Computed values

[r²SCAN] Pd3CrS4 (P-43m): density of states at the Fermi level = 0.65 per eV per atom
[r²SCAN] IrPt3 (P4/nmm): density of states at the Fermi level = 1.44 per eV per atom
[r²SCAN+rVV10] UHfSe4 (C2/m): density of states at the Fermi level = 0.38 per eV per atom
[r²SCAN] Ti2Cu2Zn (Cmmm): density of states at the Fermi level = 0.63 per eV per atom